DFT results

We ran PBEsol on an As-on-C substitution (As<sub>C</sub>) (site 3 of 3) in tetragonal C<sub>5</sub>Si<sub>4</sub>Sn (space group I-4m2) (on 1 of 25 sublattice sites) (remark: doubtful) and found that its ΔE<sub>sub</sub> is 2.45 eV.
We ran SCAN on orthorhombic In (space group Cmce) and found that its D(E) averaged from about 0.2 eV below to about 0.2 eV above E<sub>F</sub> is 0.212 states/eV per atom and its average band velocity magnitude at E<sub>F</sub> is 7.828 10⁵ m/s.